Simulation summary

When the (10-10) surface of SrCa2Te3 (P-3m1) (11.8 Å film) is calculated with DFT-LDA (remark: doubtful: it includes the strain energy of another functional's geometry), the surface energy is 1.00 J/m2.
We ran MACE-MPA-0 (machine-learned potential) on Nb2 Ta1 (I4/mmm, #139) and found that its formation energy is 0.00 eV/atom.
When K replacing Ba (KBa) in As2 Ba1 Ca1 Cd1 (Cmc21, #36) (1 in 6) is calculated with DFT (PBEsol), the substitution energy is 1.92 eV.
We ran PET-OMAD-S (machine-learned potential) on the (110) surface of Pd4AuSn (C2/m) (14.2 Å film) and found that its surface energy is 1.58 J/m2.
We ran OFR2 on Zn replacing Hf (ZnHf) in CdI2-type HfTe2 (1 in 9) and found that its density of states within about 0.4 eV of the Fermi level is 0.307 states/eV per atom.
We ran BEEF-vdW on Ba replacing Sr (BaSr) (3-fold site) in Ag1 Sr2 (C2/m, #12) (1 in 24) and found that its density of states within about 0.4 eV of the Fermi level is 0.878 states/eV per atom.
We ran HSE06 hybrid DFT on a neutral S vacancy (VS) (site 5 of 5) in S5 Se1 Zn6 (Pm, #6) (24-atom cell) and found that its calculated widest gap near the Fermi level is 2.267 eV and its calculated gap between filled and empty levels is 2.267 eV.
When N replacing S (NS) (next to 1 Mg and 3 Zn) in Mg1 S3 Zn2 (Pmn21, #31) (1 in 12) is calculated with HSE06 hybrid DFT, the calculated widest gap near the Fermi level is 3.250 eV and the calculated gap between filled and empty levels is 0.000 eV.
When B1 Ru1 (I41md, #109) is calculated with r2SCAN meta-GGA, the lattice constant a is 2.838 Å, the lattice constant c is 10.08 Å, the density is 9.152 g/cm³, the mean distance to the nearest neighbour is 2.170 Å and the shortest distance between two atoms is 2.170 Å.
We ran DFT-LDA on Cd replacing Mg (CdMg) in C1 Mg1 Sc2 Sn1 (P2/m, #10) (1 in 6) (remark: doubtful: it includes the strain energy of another functional's geometry) and found that its substitution energy is 0.95 eV.
When a neutral Te antisite on the Ca site (TeCa) in Ca1 Te3 Y2 (P-3m1, #164) (24-atom cell) is calculated with DFT (PBEsol), the density of states within about 0.4 eV of the Fermi level is 0.424 states/eV per atom.
We ran MS0 on the (100) surface of Ir3Pt (I4/mmm) (7.7 Å film) and found that its work function is 5.76 eV.